Computed values

formula  case  theory  remark  Arrhenius-form activation energy for release of the gaseous product from the surface at 250 °C [eV]  log10(k_des/s⁻¹) of the gaseous product at 250 °C
non-crystalline HfO₂ with an areal fluorine density of 6.7 atoms nm⁻²  reaction F* + Hf(MeCp)2Me(OMe) → OMe* + Hf(MeCp)2MeF (Hf(MeCp)2Me(OMe) = methoxo(methyl)bis(methylcyclopentadienyl)hafnium), surface cell area 1.19 nm², p = 10 Pa  transition-state theory on HSE06-D3(BJ)//r²SCAN+rVV10  not checked against measurements; one patch of a glass that a learned potential made; the slab has a lower form  1.19  7.8
amorphous SiO₂ with 4.1 OH per 100 Å² of surface  reaction O-H* + Mo(MeCp)(CO)2(NO) → O-Mo(CO)2(NO)* + MeCpH (Mo(MeCp)(CO)2(NO) = dicarbonyl(methylcyclopentadienyl)(nitrosyl)molybdenum) at a full inhibitor layer of bis(dimethylamino)dimethylsilane (bound by SiMe2(NMe2)2 + H* → SiC4H12N* + C2H7N; 2.1 per nm²), surface cell area 1.45 nm², p = 10 Pa  transition-state theory on ωB97M-V//r²SCAN+rVV10  not checked against measurements; one patch of a glass that a learned potential made; the slab has a lower form; with estimated vibrations  0.65  11.3